[r2SCAN] Sr₂CuAsO₆ (Fm3̄m): electronic DOS in a window of about ±0.4 eV centered on the Fermi energy = 0.465 states/eV per atom
[PBEsol] lithium osmium oxide LiOsO₃ (R3̄c): electronic DOS in a window of about ±0.4 eV centered on the Fermi energy = 0.562 states/eV per atom
[LAK] ordered W₀.₈₇₅Mo₀.₁₂₅ (C2/m), W-site Zr (ZrW) (site 3 of 4), 1 in 21: electronic DOS in a window of about ±0.4 eV centered on the Fermi energy = 0.380 states/eV per atom
[PBEsol] MnRh₂Pd₂In intermetallic (Pm): electronic DOS in a window of about ±0.4 eV centered on the Fermi energy = 0.894 states/eV per atom, electron spin polarization in an energy window around EF = 25.36 %, maximum site-projected spin moment = 3.448 μ_B
[PBEsol] IrCu₇ intermetallic (P4/mmm), neutral Cu vacancy (VCu) (site 2 of 4), 32-atom cell: electronic DOS in a window of about ±0.4 eV centered on the Fermi energy = 0.557 states/eV per atom
[PBE] BeNi₃Al₂ intermetallic (Cmmm): electronic DOS in a window of about ±0.4 eV centered on the Fermi energy = 0.478 states/eV per atom
[PBE] NiAl (Cmmm), Mn substituting for Ni, under +1.6% of biaxial strain in the (110) plane, 25% Mn: electronic DOS in a window of about ±0.4 eV centered on the Fermi energy = 0.397 states/eV per atom
[r2SCAN] LaCo2C2 (I4/mmm): electronic DOS in a window of about ±0.4 eV centered on the Fermi energy = 0.468 states/eV per atom
[PBE] palladium bismuth sulfide Pd₃Bi₂S₂ (R3̄m), neutral Bi-on-Pd antisite defect (BiPd), 28-atom cell: electronic DOS in a window of about ±0.4 eV centered on the Fermi energy = 0.445 states/eV per atom
[PBEsol] Mn₂IrPd intermetallic (C2/m), neutral Mn vacancy (VMn), 32-atom cell: electronic DOS in a window of about ±0.4 eV centered on the Fermi energy = 0.955 states/eV per atom, electron spin polarization in an energy window around EF = -1.54 %, net spin magnetic moment per cell = 3.438 μ_B, maximum site-projected spin moment = 3.194 μ_B
[LDA] ordered In₀.₅Ga₀.₅Bi (P4̄m2), Ga-site Zn (ZnGa), 12.5% Zn: electronic DOS in a window of about ±0.4 eV centered on the Fermi energy = 0.394 states/eV per atom
[r2SCAN] iridium palladium silicide IrPdSi₂ (Pmm2), Si-site Ga (GaSi) (site 4 of 6), 16.7% Ga: electronic DOS in a window of about ±0.4 eV centered on the Fermi energy = 0.287 states/eV per atom